First-principles data

Cs2Rb2RhO4 (Cm) by WC => maximum local spin moment 1.415 Bohr magnetons
Gd2S3 (Pnma), (001) surface, 15.1 Å film by r2SCAN => maximum local spin moment 6.787 Bohr magnetons
NbVI6 (P-31m, trigonal), neutral copper interstitial (Cu(i)), simulation box of 24 atoms by r²SCAN+D3(BJ) => maximum local spin moment 2.573 Bohr magnetons
NbGaF6 (P312, trigonal), niobium-site molybdenum (MoNb), 1/6 substitution by PBEsol (remark: doubtful) => maximum local spin moment 0.593 Bohr magnetons
K5CoPoO2 (P4/mmm, tetragonal) by PBEsol => maximum local spin moment 1.640 Bohr magnetons
double perovskite LiLa2ReO6 by r²SCAN+D3(BJ) => maximum local spin moment 1.032 Bohr magnetons
Cs4RhO4(100) surface (I4/m, tetragonal), 17.2-Å-thick slab by WC (remark: not the ground state) => maximum local spin moment 1.520 Bohr magnetons
plutonium dioxide (Fm-3m, cubic) by PBEsol+U => maximum local spin moment 3.847 Bohr magnetons
NbSb13Te21 (R3, rhombohedral) by r²SCAN+rVV10 => maximum local spin moment 1.533 Bohr magnetons
AgCuAsO4 (I-4, tetragonal), neutral silver on the copper site (AgCu), simulation box of 28 atoms by B3LYP => maximum local spin moment 0.718 Bohr magnetons
α-PbO2-type SnO2, Re substituting for Sn, 1 in 8 by HSE06 (remark: doubtful: differences from other cells or methods may come from unequal k-meshes, smearings or other settings) => maximum local spin moment 1.795 Bohr magnetons
LaFe2AlO6 (Imm2), (100) surface, 11.1 Å film by HSE06 => maximum local spin moment 4.099 Bohr magnetons